Computed values

Within r²SCAN, an O atom (bonded to 2 In, 1 Ga and 1 Zn; 3.59 Å from the defect) at an O vacancy (charge +2; the missing O was bonded to 2 In, 1 Ga and 1 Zn; nearest metals Ga at 1.6 Å, Zn at 2.1 Å, In at 2.6 Å, In at 2.8 Å and Zn at 3.4 Å) in amorphous mixed oxide of indium, gallium and zinc in the atomic proportions 2:1:2 (remark: such values missed their lab check; a learned potential made the glass) is found to have a NQCC C_Q for ¹⁷O of 2.58 MHz and a quadrupolar asymmetry parameter η_Q of 0.52.

Within HSE06 on r²SCAN geometries, an O atom (bonded to 3 In and 1 Zn at 1.89 to 2.53 Å) in amorphous In-Zn oxide (In:Zn = 2:1) (defect-free, quenched sample 7) (remark: such values missed their lab check; a learned potential made the glass) is found to have a NQCC C_Q for ¹⁷O of -2.20 MHz.